Computed values

A neutral sulfur-site vacancy in a sheet of HfSTe (supercell of 36 atoms) was studied in GGA-PBE, where its height between the outermost atoms equals 3.441 Å, its mean outward shift of the defect site's first shell of neighbours equals 0.457 Å and its largest shift of a host atom equals 0.457 Å.

A neutral tellurium-site vacancy (site 1 of 6) in a sheet of Bi3SbTe6 (supercell of 20 atoms) was studied in GGA-PBE, where its height between the outermost atoms equals 7.504 Å, its mean outward shift of the defect site's first shell of neighbours equals -0.087 Å and its largest shift of a host atom equals 0.302 Å.

Within GGA-PBEsol, a neutral germanium-on-bismuth antisite (site 1 of 2) in a sheet of GeBi2Te4 (supercell of 28 atoms) is found to have a height between the outermost atoms of 11.07 Å, a mean outward shift of the defect site's first shell of neighbours of -0.135 Å and a largest shift of a host atom of 0.251 Å.

Within GGA-PBEsol, a (10-10) film of Sr2MgH6 (about 9 Å thick (on the ordered crystal's own axes), with Br for the outermost H) is found to have a height between the outermost atoms of 9.898 Å and a distance from a replaced site to the nearest atom of the rest of the film of 2.810 Å.

Within GGA-PBE, a neutral Hf vacancy (next to 4 S and 2 Se) in a sheet of HfSSe (36-atom cell) is found to have a height between the outermost atoms of 3.412 Å, a mean outward shift of the defect site's first shell of neighbours of 0.043 Å and a largest shift of a host atom of 0.193 Å.

Within GGA-PBE, a substitutional arsenic impurity at the sulfur site in a sheet of WS2 (4.17% As-doped) is found to have a height between the outermost atoms of 3.401 Å, a mean distance from the doped site to its 3 nearest neighbours of 2.587 Å and a change in area per atom of 0.120 %.

Within r²SCAN, a neutral bismuth-on-antimony antisite in a sheet of Bi4Sb2Te9 (supercell of 30 atoms) is found to have a height between the outermost atoms of 7.566 Å, a mean outward shift of the defect site's first shell of neighbours of 0.053 Å and a largest shift of a host atom of 0.095 Å.

Within r²SCAN, a substitutional tin impurity at the bismuth site in a sheet of MnBi2Te4 (25% Sn-doped) is found to have a height between the outermost atoms of 10.88 Å, a mean distance from the doped site to its 6 nearest neighbours of 3.123 Å and a change in area per atom of -1.696 %.

Within GGA-PBEsol, a (110)-cut slab of Au (ca. 9 Å thick, outermost gold exchanged for nickel) (remark: doubtful) is found to have a height between the outermost atoms of 6.244 Å and a distance from a replaced site to the nearest atom of the rest of the film of 2.478 Å.

A neutral sulfur-site vacancy (site 1 of 2) in a sheet of Ga4TeSeS2 (supercell of 32 atoms) was studied in r²SCAN, where its height between the outermost atoms equals 5.041 Å, its mean outward shift of the defect site's first shell of neighbours equals -0.157 Å and its largest shift of a host atom equals 0.316 Å.

A (100)-cut slab of BaHCl (ca. 9 Å thick, outermost barium exchanged for calcium) was studied in GGA-PBEsol, where its height between the outermost atoms equals 6.293 Å and its distance from a replaced site to the nearest atom of the rest of the film equals 2.188 Å.

Within GGA-PBE, a neutral selenium-site vacancy (next to 3 Bi and 3 Sb) in a sheet of Bi2Sb2Se3Te3 (supercell of 20 atoms) is found to have a height between the outermost atoms of 7.868 Å, a mean outward shift of the defect site's first shell of neighbours of -0.021 Å and a largest shift of a host atom of 0.603 Å.

Within GGA-PBEsol, a neutral oxygen-site vacancy (next to 4 Cr) in a sheet of Cr3AlO4Cl4 (supercell of 24 atoms) is found to have a height between the outermost atoms of 5.032 Å, a mean outward shift of the defect site's first shell of neighbours of -0.013 Å and a largest shift of a host atom of 0.080 Å.

A substitutional zinc impurity at the bismuth site in a sheet of Bi2Te3 (7.14% Zn-doped) was studied in r²SCAN, where its height between the outermost atoms equals 7.602 Å, its mean distance from the doped site to its 6 nearest neighbours equals 3.341 Å and its change in area per atom equals -0.929 %.

A neutral yttrium-site vacancy (site 1 of 2) in a sheet of Y2C2IBr (supercell of 24 atoms) was studied in GGA-PBE, where its height between the outermost atoms equals 6.860 Å, its mean outward shift of the defect site's first shell of neighbours equals 0.102 Å and its largest shift of a host atom equals 0.199 Å.

A substitutional arsenic impurity at the sulfur site in a sheet of GaSBr (12.5% As-doped) was studied in GGA-PBEsol, where its height between the outermost atoms equals 5.863 Å, its mean distance from the doped site to its 4 nearest neighbours equals 2.532 Å and its change in area per atom equals -0.798 %.

A neutral selenium-site vacancy (next to 2 Sn and 1 Ti) in a sheet of ZrTiSnSe6 (supercell of 27 atoms) was studied in GGA-PBEsol, where its height between the outermost atoms equals 3.555 Å, its mean outward shift of the defect site's first shell of neighbours equals 0.112 Å and its largest shift of a host atom equals 0.475 Å.

Within GGA-PBEsol, a neutral vanadium-site vacancy in a sheet of VS2 (supercell of 36 atoms) is found to have a height between the outermost atoms of 2.956 Å, a mean outward shift of the defect site's first shell of neighbours of -0.024 Å and a largest shift of a host atom of 0.088 Å.

Within r²SCAN+rVV10, a 2D form of H2CrO2 [Cmc21] (2-layer-thick film) (remark: not the ground state) is found to have a height between the outermost atoms of 11.49 Å and a mean spacing of the layers of 5.534 Å.

A neutral selenium-site vacancy in a sheet of GeSc2SeTe3 (supercell of 28 atoms) was studied in GGA-PBEsol, where its height between the outermost atoms equals 10.55 Å, its mean outward shift of the defect site's first shell of neighbours equals 0.294 Å and its largest shift of a host atom equals 0.295 Å.

A neutral hafnium-site vacancy (site 1 of 2) in a sheet of ordered HfTe1.5S1.5 (supercell of 32 atoms) was studied in GGA-PBE, where its height between the outermost atoms equals 7.076 Å, its mean outward shift of the defect site's first shell of neighbours equals 0.030 Å and its largest shift of a host atom equals 0.482 Å.

A substitutional tellurium impurity at the bromine site in a sheet of AuBr (25% Te-doped) was studied in GGA-PBEsol, where its height between the outermost atoms equals 3.614 Å, its mean distance from the doped site to its 2 nearest neighbours equals 2.544 Å and its change in area per atom equals 11.07 %.

A neutral hafnium-site vacancy in a sheet of HfTe3 (supercell of 32 atoms) was studied in GGA-PBEsol, where its height between the outermost atoms equals 6.995 Å, its mean outward shift of the defect site's first shell of neighbours equals -0.088 Å and its largest shift of a host atom equals 0.615 Å.

A neutral selenium-site vacancy (site 1 of 3) in a sheet of ordered MoSe1.75S0.25 (supercell of 36 atoms) was studied in GGA-PBEsol, where its height between the outermost atoms equals 3.404 Å, its mean outward shift of the defect site's first shell of neighbours equals -0.021 Å and its largest shift of a host atom equals 0.102 Å.

Within GGA-PBE, a substitutional arsenic impurity at the lead site (next to 1 C) in a sheet of Pb3Si2C3 (16.7% As-doped) is found to have a height between the outermost atoms of 11.93 Å, a mean distance from the doped site to its nearest neighbour of 2.060 Å and a change in area per atom of -0.869 %.

A neutral bismuth-site vacancy in a sheet of BiInBr6 (+2.4% in-plane biaxial strain, 32-atom supercell) was studied in GGA-PBEsol, where its height between the outermost atoms equals 3.291 Å, its mean outward shift of the defect site's first shell of neighbours equals -0.329 Å and its largest shift of a host atom equals 0.422 Å.

Within GGA-PBE, a neutral Zn vacancy in a sheet of ZnGeCl6 (32-atom cell) is found to have a height between the outermost atoms of 2.742 Å, a mean outward shift of the defect site's first shell of neighbours of 0.044 Å and a largest shift of a host atom of 0.080 Å.

A sheet of BAs [Fmm2] (2 layers) was studied in rVV10 (remark: doubtful: the cell's symmetry or starting geometry may have kept it from a lower structure), where its height between the outermost atoms equals 3.918 Å and its mean spacing of the layers equals 3.913 Å.

A (10-10)-cut slab of SnCu (ca. 7 Å thick, outermost tin exchanged for gold) was studied in GGA-PBEsol (remark: doubtful), where its height between the outermost atoms equals 4.877 Å.

A substitutional bismuth impurity at the selenium site (next to 1 Sn and 2 Ti) in a sheet of TiSnSe4 (6.25% Bi-doped) was studied in GGA-PBEsol, where its height between the outermost atoms equals 3.704 Å, its mean distance from the doped site to its 3 nearest neighbours equals 2.884 Å and its change in area per atom equals 3.664 %.

Within r²SCAN, a neutral S-on-Se antisite in a sheet of Ga2SeS (36-atom cell) is found to have a height between the outermost atoms of 4.701 Å, a mean outward shift of the defect site's first shell of neighbours of -0.028 Å and a largest shift of a host atom of 0.040 Å.

Within GGA-PBE, a neutral sulfur-site vacancy (next to 1 Bi and 2 Sb) in a sheet of BiSb3S3Te3 (supercell of 20 atoms) is found to have a height between the outermost atoms of 7.140 Å, a mean outward shift of the defect site's first shell of neighbours of 0.010 Å and a largest shift of a host atom of 0.139 Å.